Calculated properties

reaction Ru(dmpd)* + O* → Ru(CH3C(CH2)CHC(CH2)CH2)* + OH* on Ru(10-15), dmpd: 2,4-dimethylpentadienyl / rev-vdW-DF2 / C-H distance in the transition state (breaking bond) 1.58 Å / H-O distance in the transition state (forming bond) 1.12 Å / magnitude of the transition state's imaginary frequency (rigid slab) 919 cm-1 / net Bader charge on the adsorbate in the transition state -0.90 e / zero-point correction to the forward barrier -0.16 eV
gaseous SiMe3(NH2) / PBE0-D3(BJ) / dipole moment 0.71 D / HOMO energy -6.98 eV / theoretical HOMO-LUMO gap 6.68 eV / zero-point energy 358.1 kJ/mol / standard entropy at 298 K 376 J/(mol K) / harmonic wavenumber of the strongest infrared band 903 cm-1
polar orthorhombic ZrO<sub>2</sub>, Cl<sub>i</sub> center, in the growth that favours it most, with chemical potentials relative to the elements of -1.2 eV for Cl / r2SCAN with HSE06 band edges (remark: a lower state may be missing; the guest may have taken a host atom's site; not checked against measurements) / formation energy with Fermi level at valence band top (charge +1) 3.39 eV / formation energy with Fermi level at valence band top (charge -1) 7.51 eV / formation energy with Fermi level at valence band top (charge -2) 12.37 eV / formation energy with Fermi level in mid gap 4.76 eV
single P_Rh defect on a site 2.2 Å under the stepped (211) surface of Rh / RPBE on rescaled rev-vdW-DF2 geometries (remark: the same calculation in rev-vdW-DF2 missed its lab check on pure metals) / substitution energy (P taken from gaseous PH3 minus 3/2 H2, Rh returned to solid Rh) -0.39 eV / segregation energy (from the like site 4.5 Å deep, negative if this site is favored) -0.50 eV